HSEsol run on fluorite-type AuIn2 (remark: doubtful) finished: electronic DOS in a window of about ±0.4 eV centered on the Fermi energy = 0.266 states/eV per atom
optB88-vdW run on ditantalum silicide (Ta2Si) (I4/mcm), titanium atom occupying a tantalum lattice site (Ti_Ta), 1 in 16 finished: electronic DOS in a window of about ±0.4 eV centered on the Fermi energy = 0.606 states/eV per atom